Simulation summary

tetragonal Bi3O2SeSCl (space group P4/nmm, No. 129) by r2SCAN+rVV10 => ΔHf -1.04 eV per atom
trigonal Na9Li4Fe3Zr4Ti4O27 (space group P321, No. 150) by r2SCAN meta-GGA => ΔHf -2.65 eV per atom
YMn2B2 (space group I4/mmm) by r2SCAN meta-GGA => ΔHf -0.38 eV per atom
monoclinic BiOS (space group P21/m, No. 11) by r2SCAN+rVV10 => ΔHf -0.97 eV per atom
Rh2P (space group Fm-3m) by GGA-PBEsol => ΔHf -0.82 eV per atom
orthorhombic MgCoSb2 (space group Pnma, No. 62) by r2SCAN+rVV10 => ΔHf -0.12 eV per atom
orthorhombic PdHfO4 (space group Pca21, No. 29) by r2SCAN meta-GGA => ΔHf -2.08 eV per atom
triclinic YScO2(O2) (space group P-1, No. 2) by r2SCAN meta-GGA => ΔHf -3.15 eV per atom
triclinic CuSnOF7 (space group P-1, No. 2) by r2SCAN+rVV10 => ΔHf -2.00 eV per atom
rhombohedral Cr2S3 (space group R-3c, No. 167) by r2SCAN meta-GGA => ΔHf -1.04 eV per atom [measured: Cr2S3 (phase not stated): formation enthalpy = -110 kcal/mol (298 K)]
lammerite (Cu3(AsO4)2) (space group P21/c) by r2SCAN+U => ΔHf -1.13 eV per atom [measured: formation enthalpy = -1522.6 kJ/mol (298 K)]
Ba2CaIrO6 (space group Fm-3m) by r2SCAN meta-GGA => ΔHf -2.39 eV per atom
hexagonal Zr9C (space group P63/mmc, No. 194) by r2SCAN meta-GGA => ΔHf -0.19 eV per atom
orthorhombic V4Si (space group Pmn21, No. 31) by r2SCAN meta-GGA => ΔHf -0.37 eV per atom
cubic Cr3V5O12 (space group I213, No. 199) by r2SCAN+U => ΔHf -2.43 eV per atom
monoclinic Ti4B2N (space group P21, No. 4) by r2SCAN meta-GGA => ΔHf -1.11 eV per atom
triclinic Ag5SbPON (space group P1, No. 1) by r2SCAN+rVV10 => ΔHf -0.40 eV per atom
trigonal BiSe3 (space group P-31m, No. 162) by r2SCAN+D4 => ΔHf -0.06 eV per atom
MgCoCuSn (space group F-43m) by r2SCAN meta-GGA => ΔHf 0.04 eV per atom
hexagonal Y4AgGa3 (space group P63/mmc, No. 194) by r2SCAN meta-GGA => ΔHf -0.41 eV per atom
monoclinic ScNbOSe3 (space group C2/m, No. 12) by r2SCAN+rVV10 => ΔHf -1.69 eV per atom
monoclinic Fe2CuAuP2 (space group Pm, No. 6) by r2SCAN+rVV10 => ΔHf -0.17 eV per atom
LaAuPb (space group F-43m) by r2SCAN meta-GGA => ΔHf -0.88 eV per atom
triclinic AlSeF7 (space group P1, No. 1), spin-unpolarized by r2SCAN meta-GGA => ΔHf -2.67 eV per atom